{"compound": "the reaction CH3NH2* → CH2NH2* + H* on Sc/Si-terminated ScSi(010) (axes c < a < b)", "method": "r²SCAN+rVV10//rev-vdW-DF2", "remark": "the same calculation in rev-vdW-DF2 missed its lab check", "saddle-point energy with respect to the gaseous reactant [eV]": 0.02}
{"compound": "gaseous TaOCl", "system": "name: chlorooxotantalum", "method": "ωB97X-D3(BJ)", "remark": "a ground state's spin is unsure; lacks the spin-orbit correction", "zero-point energy [eV]": 0.100}
{"compound": "polar orthorhombic (space group No. 29) Hf₀.₅Zr₀.₅O₂ co-substituted with Ga (6.25% of cation sites) and Sc (6.25% of cation sites) plus compensating O-site vacancies (3.12% of O sites)", "system": "unstressed, a single quasi-random Hf₁₄Zr₁₄Ga₂Sc₂O₆₂ supercell, uniform P reversal in which polar and spacer layers trade places", "method": "DFT (LDA)", "remark": "not checked against measurements; a more distorted form of the stress-free polar phase is lower", "switching barrier Eb [meV per formula unit]": 48.1, "energy offset of the reversed-polarization state from the starting state, without dopant migration [meV per formula unit]": 39.0, "Psp (half the switching charge along c) [μC/cm²]": 45.2}
{"compound": "amorphous In-Ga-Zn oxide (In:Ga:Zn = 1:1:4)", "system": "Zn atom (bonded to 5 O; 3.96 Å from the defect) at interstitial H (charge +1; as a hydroxyl; nearest metals In at 2.5 Å, Zn at 2.5 Å, Zn at 2.5 Å, Zn at 2.7 Å and In at 2.8 Å)", "method": "DFT (r2SCAN)", "remark": "such values missed their lab check; a learned potential made the glass; includes a lasting rearrangement of the glass", "QCC C_Q for Zn-67 [MHz]": 15.6, "ηQ": 0.57}
{"compound": "an O vacancy near the interface of amorphous HfO2 on amorphous InGaZn4O7", "system": "5.5 Å into the amorphous InGaZn4O7 from interface 1, at a site bonded to 1 In + 3 Zn", "method": "HISS", "remark": "one site in one model; one charge is only metastable; the glass itself may hold the carrier; a nearby site is lower; a lower state of another sort isn't counted; not converged with the cell's size; a lower structure may be missing; the same calculation in HSE06 missed its lab check", "(+2/+1) charge transition level above the VBM of amorphous InGaZn₄O₇ [eV]": 3.44}
{"compound": "dried a-SiO₂ with strained, exposed Si sites and 1.4 free OH/nm²", "system": "reaction O-H* + PCl3 → O-PCl2* + HCl, surface cell area 1.45 nm², p = 10 Pa", "method": "transition-state theory on ωB97M-V//r²SCAN+rVV10", "remark": "r2SCAN+rVV10 missed its lab check on sticking probabilities; one patch of a glass that a learned potential made; the slab has a lower form; with estimated vibrations", "log10(net TOF / s⁻¹) at 150 °C, without competing reactions": -11.8, "log10(net TOF / s⁻¹) at 250 °C, without competing reactions": -9.7, "log10(net TOF / s⁻¹) at 350 °C, without competing reactions": -8.2, "log10(net TOF / s⁻¹) at 450 °C, without competing reactions": -7.1}
{"compound": "CF₂ on Si₀.₅Ge₀.₅(100)-(2×1):H, one H on every dimer atom", "system": "coverage 0.82 × 10¹⁴ cm⁻², molecular state", "method": "r²SCAN+rVV10", "remark": "one random arrangement of the alloy; at best metastable, as a reacted form is lower in r2SCAN+rVV10", "d_min(C_ads···Ge_surf), nonbonded [angstrom]": 3.40, "largest C-F bond length change upon adsorption [angstrom]": -0.001}
{"compound": "interstitial H near the interface of amorphous Al2O3 on amorphous InGaZn4O7", "system": "2.1 Å into the amorphous InGaZn4O7 from interface 2, bonded to 1 O at charge +1, bonded to 1 O at charge -1", "method": "HISS", "remark": "one site in one model; one charge is only metastable; the glass itself may hold the carrier; includes a wider rearrangement of the stack; the H stays a proton, with its electrons on the stack's own atoms; not converged with the cell's size; its depth differs with its charge; the same calculation in HSE06 missed its lab check", "(+1/-1) charge transition level above the VBM of amorphous InGaZn₄O₇ [eV]": 3.65}
{"compound": "gaseous AlHMe", "system": "name: hydrido(methyl)aluminium", "method": "B2GP-PLYP-D3(BJ)//ωB97X-D3(BJ)", "remark": "not checked against measurements", "IE_v [eV]": 7.38, "EA_vert [eV]": 0.50, "electron affinity E(optimized neutral) − E(optimized anion) [eV]": 0.81, "anion vertical electron detachment energy (VEDE) [eV]": 1.08}
{"compound": "I in place of one N atom 4.3 Å below the TiN(100) surface", "method": "BEEF-vdW on rescaled rev-vdW-DF2 geometries", "remark": "the same calculation in rev-vdW-DF2 missed its lab check on pure metals; run without spin, though it may be magnetic", "substitution energy (I taken from gaseous HI minus ½ H2, N returned to gaseous NH3 minus 3/2 H2) [eV]": 10.23}
{"compound": "B2 AlNi", "space_group": "Pm3̄m", "system": "Fe incorporated on the Al sublattice (Fe_Al)", "method": "RPBE", "remark": "not checked against measurements", "isotropic elastic dipole (positive for lattice expansion) [eV]": -0.7}
{"compound": "surface reaction cyclo[CCCH₂CHCCHCHCH₂](ads) → cyclo[CCCH₂CHCCCHCH₂](ads) + H(ads) on Rh(211)", "method": "r²SCAN+rVV10//rev-vdW-DF2", "remark": "the same calculation in rev-vdW-DF2 missed its lab check; the slab's lower magnetic state isn't used", "activation energy (Ea) relative to the adsorbed reactant state [eV]": 0.26}